First-principles data

| Crystal | Symmetry | System | Functional | DOS near E_F (about ±0.4 eV) [states/eV per atom] |
|---|---|---|---|---|
| Ti6ZnBi | #187 | neutral vacant Ti site (VTi) (site 2 of 2), 24-atom cell | r²SCAN | 1.126 |